DFT results

Formula & System & Functional & Remark & ΔE_ads relative to the clean surface (positive = weaker adsorption) [eV] \\
\hline
SiH3SiH2/Cl-covered δ-Ni2Si(100) (b < a < c, Ni-terminated, 5.7 Cl/nm²) & A = 1.05 nm² & r²SCAN+rVV10//rev-vdW-DF2 & the same calculation in rev-vdW-DF2 missed its lab check on clean surfaces; the layer rearranges into a higher form than its reference, and a lower one may exist; an adsorbate has partly split; a bond is so stretched that an adsorbate may be little more than its pieces & 1.07 \\
RuCl2(CO)3 on the (0001) surface of ruthenium precovered with 3.9 CH3 species per nm² & A = 1.02 nm² & RPBE//rev-vdW-DF2 & the same calculation in rev-vdW-DF2 missed its lab check on clean surfaces; it may split as it lands; an adsorbed state may be short-lived & 0.75 \\
CH3 on Rh(111) + 2.5 Me-amd/nm² precoverage & 1.57 nm² cell, Me-amd: N,N'-dimethylacetamidinate & rev-vdW-DF2 & this method missed its lab check on clean surfaces; the clean surface's cell may differ in width & 0.07 \\
TaF5 adsorbed on the Si-terminated (10-12) face of TaSi2 after preadsorption of 3.9 N(CH3)2 species per nm² & A = 1.53 nm² & r²SCAN+rVV10//rev-vdW-DF2 & the same calculation in rev-vdW-DF2 missed its lab check on clean surfaces; it binds differently on the clean surface & 0.49 \\
SiH3Cl adsorbed on Ru/Si-terminated CsCl-type RuSi(110) precovered with 6.2 CO per nm² & A = 0.97 nm² & RPBE//rev-vdW-DF2 & the same calculation in rev-vdW-DF2 missed its lab check on clean surfaces; it may split as it lands; an adsorbed state may be short-lived & 1.05 \\
CH3CH2O adsorbed on Mo(110) precovered with 1.7 C6H6 per nm² & 1.75 nm² cell & r²SCAN+rVV10//rev-vdW-DF2 & the same calculation in rev-vdW-DF2 missed its lab check on clean surfaces; the clean surface's cell may differ in width & 0.13 \\
Si3H8 adsorbed on the Si-terminated (10-12) face of NbSi2 after preadsorption of 7.8 CH3 species per nm² & A = 1.53 nm² & r²SCAN+rVV10//rev-vdW-DF2 & the same calculation in rev-vdW-DF2 missed its lab check on clean surfaces; the surface itself rearranges; it may split as it lands; an adsorbed state may be short-lived; may include a further rebuilding of the surface; it binds differently on the clean surface & 1.18 \\
MoO2Br2 adsorbed on Si-terminated tetragonal MoSi2(112) precovered with 4.0 N(CH3)2 per nm² & 1.24 nm² cell & RPBE//rev-vdW-DF2 & the same calculation in rev-vdW-DF2 missed its lab check on clean surfaces; the surface itself rearranges; an adsorbed state may be short-lived & 1.61 \\
atomic I adsorbed on Ir(111) precovered with 1.9 (MeCp) per nm² & 1.61 nm² cell & RPBE//rev-vdW-DF2 & the same calculation in rev-vdW-DF2 missed its lab check on clean surfaces; the clean surface's cell may differ in width & 0.32 \\
Cu(acac)2 adsorbed on Al-terminated θ-CuAl2(001) precovered with 2.7 CH3CH(CH2)CH3 per nm² & 1.83 nm² cell, acac: acetylacetonate & RPBE//rev-vdW-DF2 & the same calculation in rev-vdW-DF2 missed its lab check on clean surfaces; the surface itself rearranges; the layer rearranges into a higher form than its reference, and a lower one may exist; it may split as it lands; the search may have missed a lower arrangement of the layer; the clean surface was searched harder than the layer & 1.84 \\
atomic H adsorbed on Co/Si-terminated CoSi(100) precovered with 1.3 iPr-amd per nm² & 1.56 nm² cell, iPr-amd: N,N'-diisopropylacetamidinate & r²SCAN+rVV10//rev-vdW-DF2 & the same calculation in rev-vdW-DF2 missed its lab check on clean surfaces; the slab's lower magnetic state isn't used; the clean surface's cell may differ in width & -0.04 \\
Ni(iPr-dad)2 adsorbed on Ni/Si-terminated NiSi(111) precovered with 2.6 Si per nm² & 1.54 nm² cell, iPr-dad: 1,4-diisopropyl-1,4-diazabutadiene & RPBE//rev-vdW-DF2 & the same calculation in rev-vdW-DF2 missed its lab check on clean surfaces; it binds differently on the clean surface & -0.30 \\
Sc(acac)3 adsorbed on Al/Sc-terminated Al3Sc(111) precovered with 15.3 Al per nm² & 2.03 nm² cell, acac: acetylacetonate & rev-vdW-DF2 & this method missed its lab check on clean surfaces; the surface itself rearranges; an adsorbed state may be short-lived; it binds differently on the clean surface & 0.83 \\
TiI4 adsorbed on Si-terminated C54-TiSi2(111) precovered with 8.8 CH3 per nm² & 1.36 nm² cell & optB88-vdW//rev-vdW-DF2 & the same calculation in rev-vdW-DF2 missed its lab check on clean surfaces; the surface itself rearranges; an adsorbed state may be short-lived; may include a further rebuilding of the surface; it binds differently on the clean surface & 0.64 \\
WOF4(ads) on Si-terminated t-WSi2(112) (I precoverage = 5.6 nm⁻²) & A = 1.24 nm² & RPBE//rev-vdW-DF2 & the same calculation in rev-vdW-DF2 missed its lab check on clean surfaces; the surface itself rearranges; the layer has a lower arrangement that the search missed; may include a further rebuilding of the surface; it binds differently on the clean surface & 0.27 \\
adsorbed AlH(CH3)2 on the Al-terminated (110) surface of Al3Ti at a preadsorbed Al coverage of 17.1 atoms nm⁻² & A = 1.4 nm² & r²SCAN+rVV10//rev-vdW-DF2 & the same calculation in rev-vdW-DF2 missed its lab check on clean surfaces; an adsorbed state may be short-lived & 0.39 \\